First-principles data

1. Ag4Ba2SrCaBi4 (space group C2/m, No. 12): DFT-PBEsol density of states within about 0.4 eV of the Fermi level 0.104 states/eV per atom, shear modulus (Hill average) 24.74 GPa, Young's modulus (Hill average) 61.81 GPa, Poisson's ratio (Hill average) 0.249, longitudinal speed of sound in a polycrystal 3.072 km/s, transverse speed of sound in a polycrystal 1.776 km/s
2. Hf5SSe4Te5 (space group P3m1, No. 156), lattice parameters set to Pt5SSe4Te5 values: rev-vdW-DF2 density of states within about 0.4 eV of the Fermi level 0.299 states/eV per atom